compound  measured  functional  remark  result
Heusler Ru2MnGe  -  OFR2  in its own antiferromagnetic order  magnetic moment per atom 0.0 μB/atom
alpha-gallium trifluoride  formation enthalpy -1163 kJ/mol (298 K)  HSEsol  -  E_f -2.8 eV per atom